Computed values

We ran transition-state theory on ωB97M-V//r2SCAN+rVV10 on the reaction Ru(C6H6)(chd·H)* + H2 → RuH(C6H6)(chd·H)* + H* (with that H on an atom that held the fragment) on amorphous Si3N4 with 4.3 NH2 and 4.3 NH per nm², carrying the product of N-H* + Ru(C6H6)(chd) → N-Ru(C6H6)(chd·H)* (at a gas pressure of 10 Pa, in a 1.16 nm² simulation cell) (remark: not checked against measurements; a lower path may exist; its edge-sharing tetrahedra may be unusually reactive; one patch of a glass that a learned potential made; the precursor's own reaction is doubtful; the product can fall back, so it assumes a further step that takes 1 s; the slab has a lower form; with estimated vibrations) and found that its log10 of the net rate per site in s⁻¹ at 150 °C, ignoring competing reactions is -5.6, its log10 of the net rate per site in s⁻¹ at 250 °C, ignoring competing reactions is -6.6, its log10 of the net rate per site in s⁻¹ at 350 °C, ignoring competing reactions is -7.3 and its log10 of the net rate per site in s⁻¹ at 450 °C, ignoring competing reactions is -7.8.

We ran transition-state theory on HSE06-D3(BJ)//r2SCAN+rVV10 on the reaction O-H* + MoO2Cl2 → O-MoO2Cl* + HCl at a full inhibitor layer of (dimethylamino)trimethylsilane (bound by SiMe3(NMe2) + H* → SiC3H9* + C2H7N; 0.7 per nm²) on methyl-terminated amorphous SiO2 with residual OH (2.8 Si-CH3 and 1.4 OH per nm²), a model of SiOCH (at a gas pressure of 10 Pa, in a 1.45 nm² simulation cell) (remark: not checked against measurements; one patch of a glass that a learned potential made; the slab may have a lower form; with estimated vibrations) and found that its log10 of the net rate per site in s⁻¹ at 250 °C, ignoring competing reactions is -4.9, its log10 of the net rate per site in s⁻¹ at 400 °C, ignoring competing reactions is -3.9 and its log10 of the net rate per site in s⁻¹ at 550 °C, ignoring competing reactions is -3.1.

When the reaction C5H7O2* + NH3 → Hacac + NH2* at a full inhibitor layer of acetylacetone (enol) (bound by Hacac → C5H7O2* + ½ H2; 2.7 per nm²) on Cu(111) (clean surface) (at a gas pressure of 10 Pa, in a 1.48 nm² simulation cell) is calculated with transition-state theory on rev-vdW-DF2//r2SCAN+rVV10 (remark: r2SCAN+rVV10 missed its lab check on layers' densities and losses; includes a rearrangement of the surface; other bonds change too), the log10 of the net rate per site in s⁻¹ at 150 °C, ignoring competing reactions is -2.3, the log10 of the net rate per site in s⁻¹ at 250 °C, ignoring competing reactions is -1.7, the log10 of the net rate per site in s⁻¹ at 350 °C, ignoring competing reactions is -1.3 and the log10 of the net rate per site in s⁻¹ at 450 °C, ignoring competing reactions is -0.9.

When the reaction O-H* + Hf(OtBu)4 → O-Hf(OtBu)3* + tBuOH (Hf(OtBu)4 = tetrakis(tert-butoxo)hafnium) at a full inhibitor layer of (dimethylamino)trimethylsilane (bound by SiMe3(NMe2) + H* → SiC3H9* + C2H7N; 2.5 per nm²) on amorphous HfO2 with 6.7 OH/nm² (at a gas pressure of 10 Pa, in a 1.19 nm² simulation cell) is calculated with transition-state theory on r2SCAN+rVV10 (remark: not checked against measurements; a surface atom is drawn up, over an unknown barrier; crowded by its periodic images; from a constrained structure, not a true saddle; one patch of a glass that a learned potential made; the top may be a constrained point on the way into the layer; with estimated vibrations), the log10 of the net rate per site in s⁻¹ at 150 °C, ignoring competing reactions is -13.8, the log10 of the net rate per site in s⁻¹ at 250 °C, ignoring competing reactions is -12.7 and the log10 of the net rate per site in s⁻¹ at 350 °C, ignoring competing reactions is -12.0.